Calculated properties

[r2SCAN] MgPd3In3 in R-3m, neutral Mg-on-In antisite, 28-atom cell, from the pure elements: defect formation energy = -0.3 eV
[HSE06] Cd3MgSeTe3 in Amm2, neutral missing Te atom (next to 3 Cd and 1 Mg), 32-atom cell, μ_i = μ_i(pure element): defect formation energy = 3.2 eV